{"compound": "tetragonal K2Ag2SeTe", "space_group": "P4mm", "method": "r²SCAN", "calculated smallest direct gap [eV]": 1.067}